Computed values

According to HSE06 (partly with r2SCAN force constants) + T-matrix and Boltzmann transport, B on Ga's site in ZnInGaO4 [R3m] (ordered model, charge +2, B relaxed off the site, no free-carrier scattering, 1e20 defects/cm³, averaged over directions) (remark: the same calculation in r2SCAN missed its lab check on dopants that give free carriers; the defect's scattering is probably a little low; the real, disordered material conducts heat much less well) has a κ$_{lat}$ at 300 K with boundary scattering (L = 20 nm) of 4.41 W m⁻¹ K⁻¹, a κ$_{lat}$ at 300 K with boundary scattering (L = 100 nm) of 6.85 W m⁻¹ K⁻¹ and a κ$_{lat}$ at 300 K with boundary scattering (L = 1000 nm) of 10.8 W m⁻¹ K⁻¹.
According to r2SCAN+rVV10, a rearranged form of α-cristobalite SiO2(101) with NH2, after replacing 1.2 NH2 per nm² by Cl (1.63 nm² cell) (remark: the surface is metastable, as it has a lower form) has a valence-band maximum (VBM) of the upper half-slab on the absolute vacuum scale of -6.15 eV and a lowest empty level of the top half of the slab, measured from vacuum of -0.81 eV.